{"formula": "gas-phase reaction In(CF3)3 → In(CF3)2 + CF3", "xc": "PBE0-D3(BJ)", "In-C distance to the leaving ligand in the reactant [Å]": 2.219, "total Wiberg-Mayer bond order to the leaving ligand": 0.76, "relaxed force constant of the bond that breaks [N/m]": 168, "Bader charge on the leaving ligand in the reactant [e]": -0.44, "electronic dissociation energy to unrelaxed fragments [kJ/mol]": 249}